pristine (100) surface of TiN, reaction Mo(C6H6)2 → C12H11Mo* + H* (by C-H scission, on the surface's metal atoms), A = 1.16 nm² per cell
functional: RPBE//r2SCAN+rVV10
remark: not checked against measurements; a structure isn't fully relaxed
annealed-surface reaction energy, separated reactants to adsorbed products: 0.05 eV

formation of cyclo[C(CHCH₂)CCCHCH]* and H* from cyclo[C(CHCH₂)CCHCHCH]* on the Ru(101̄5) facet
functional: rev-vdW-DF2
remark: not checked against measurements
ΔE_rxn (species adsorbed separately): 0.04 eV

Mo(111): Si₂H₆* → 2 SiH₃*
functional: r2SCAN+rVV10//rev-vdW-DF2
remark: not checked against measurements
ΔE_rxn (species adsorbed separately): -3.78 eV

I atom transfer from adsorbed SiI₂N(CH₃)₂ to the Si-terminated (112) surface of tetragonal WSi₂, leaving SiIN(CH₃)₂*
functional: r2SCAN+rVV10//rev-vdW-DF2
remark: not checked against measurements
ΔE_rxn (species adsorbed separately): -0.31 eV